Simulation summary

Q: What does optB88-vdW give for tetragonal lead(II) oxide (+3% biaxial (110) strain at constant perpendicular cell length) (remark: without LO-TO splitting)?
A: The top optical phonon is 388 cm⁻¹.

Q: What does PET-MAD-S 1.6 (machine-learned potential) give for trigonal SSeTe₂Zn₄ (P3m1, No. 156) (remark: without LO-TO splitting)?
A: The top optical phonon is 302 cm⁻¹.

Task: estimate the r2SCAN meta-GGA result for tetragonal Al₄AuCu (I422, No. 97) (remark: without LO-TO splitting).
Answer: top optical phonon 308 cm⁻¹

Q: What does PET-OMAD-S (machine-learned potential) give for trigonal Ba₃Zn₂ (P3̄m1, No. 164) (remark: without LO-TO splitting)?
A: The top optical phonon is 100 cm⁻¹.